DFT results

## orthorhombic Zr5In3(110) (Fmmm, No. 69), 10.2 Å film
DFT-r2SCAN results
calculated E_gap: 0.00 eV